DFT results

Al(MeCp) adsorbed on Al-terminated D023-ZrAl3(110) / detailed balance with unit sticking on optB88-vdW//rev-vdW-DF2 (remark: the same calculation in rev-vdW-DF2 missed its lab check on binding energies) / log10 k_des (s⁻¹) at 200 °C -1.5 / log10 k_des (s⁻¹) at 300 °C 1.7 / log10 k_des (s⁻¹) at 400 °C 3.9
Al(CH3CH(CH2)CH3)2(dmap) adsorbed on Al-terminated Ni2Al3(10-11), dmap: 1-dimethylamino-2-propoxide / detailed balance with unit sticking on rev-vdW-DF2 (remark: this method missed its lab check on binding energies) / log10 k_des (s⁻¹) at 200 °C -1.2 / log10 k_des (s⁻¹) at 300 °C 2.4 / log10 k_des (s⁻¹) at 400 °C 4.9
cyclo[CHCHCHCHCHCHCHCH] adsorbed on Al/Cu-terminated η2-CuAl(001) (axes b < c < a) / detailed balance with unit sticking on RPBE//rev-vdW-DF2 (remark: the same calculation in rev-vdW-DF2 missed its lab check on binding energies) / log10 k_des (s⁻¹) at 200 °C 6.2 / log10 k_des (s⁻¹) at 300 °C 8.2 / log10 k_des (s⁻¹) at 400 °C 9.6
Al(N(CH3)2)2(iPr-amd) adsorbed on Al-terminated NiAl(100), iPr-amd: N,N'-diisopropylacetamidinate / detailed balance with unit sticking on r2SCAN+rVV10//rev-vdW-DF2 (remark: the same calculation in rev-vdW-DF2 missed its lab check on binding energies) / log10 k_des (s⁻¹) at 200 °C -10.9 / log10 k_des (s⁻¹) at 300 °C -4.9 / log10 k_des (s⁻¹) at 400 °C -0.7